{"compound": "bare Ru(0001) versus amorphous HfO2 with 6.7 OH per nm²", "system": "initial uptake of tricarbonyl(trimethylenemethane)ruthenium after the inhibitor bis(dimethylamino)dimethylsilane (100 Pa; a full layer wherever it stays), precursor at 10 Pa", "method": "transition-state theory on r2SCAN+rVV10 (no better than guessing on published processes)", "remark": "this method missed its lab check on sticking probabilities; first steps on ideal surfaces, not a film's selectivity; one patch of a glass that a learned potential made; this approach missed its lab check on selectivity; uptake on HfO2 may be too high; uptake on Ru(0001) may be too high", "log10 of the Ru(0001)/HfO2 uptake rate ratio at 150 °C": 14.6, "log10 of the Ru(0001)/HfO2 uptake rate ratio at 250 °C": 11.7, "log10 of the Ru(0001)/HfO2 uptake rate ratio at 350 °C": 9.7}